First-principles data

r²SCAN gives zirconium gallium sulfide (Zr4Ga2S) (space group C2/m, no. 12) a compression modulus of 123 GPa. r²SCAN gives Co2AlO4 (space group Imma) a compression modulus of 219 GPa.